[DFT (r2SCAN)] tetragonal CaSi3 (I4/mmm): CIELAB lightness = 81, colour parameter a* = 3, CIELAB b* = 4, CIE 1976 a,b chroma = 5
[r2SCAN+rVV10] monoclinic Y4AsTe2S (P2/m): Y 4d orbital occupancy per atom = 2.2, As 4s orbital occupancy per atom = 1.5, E_F-referenced center of mass of the occupied As 4s partial DOS = -11.57 eV, As 4p orbital occupancy per atom = 3.9, E_F-referenced center of mass of the occupied As 4p partial DOS = -3.49 eV, Te 5s orbital occupancy per atom = 1.6
[DFT (r2SCAN)] monoclinic TaPt3Cu (C2/c): ρ × λ (worst axis) = 24.7 ×10⁻¹⁶ Ω m²
[DFT (r2SCAN)] tetragonal Zr4TaN4 (I4/m): elastic constant C16 = 2.5 GPa
[DFT (r2SCAN)] cubic ScIrPdIn (F-43m): λ_dip (reflectance) = 410 nm, R_min at the reflectivity dip = 39 %
[r2SCAN+U] Ba2GaWO6 (R-3m): shortest Ga–O bond length = 1.93 angstrom, shortest W–O bond length = 1.97 angstrom, shortest Ba–O bond length = 2.74 angstrom
[DFT (r2SCAN)] cubic MgNiRuSn (F-43m): bulk modulus K = 153 GPa
[DFT (r2SCAN)] A15 Ta3Ge (Pm-3n): partial DOS of Ta 5d states at E_F per eV and Ta atom = 1.38, partial DOS of Ge 4s states at E_F per eV and Ge atom = 0.031, partial DOS of Ge 4p states at E_F per eV and Ge atom = 0.20
[DFT (r2SCAN)] tetragonal TiMo2 (I4/mmm): ρ × λ (worst axis) = 15.7 ×10⁻¹⁶ Ω m²
[DFT (r2SCAN)] monoclinic HfZn2Ga5 (C2/m): formation energy from the elements = -0.14 eV/atom
[DFT (r2SCAN)] tetragonal Mg2Rh5GeP2 (P4/mbm): formation energy from the elements = -0.71 eV/atom
[r2SCAN shifted to the HSE06 gap] Na2TlGaF6 (R3): photon energy at which the direct absorption coefficient reaches 1 μm⁻¹ = 6.04 eV, calculated absorption onset relative to the band gap = 0.25 eV, photon energy at which the direct absorption coefficient reaches 10 μm⁻¹ = 6.36 eV, direct optical absorption coefficient α at λ = 589 nm = 0.00 per μm, η_max of an ideal 0.5 μm thick solar cell (direct transitions only) = 0.0 %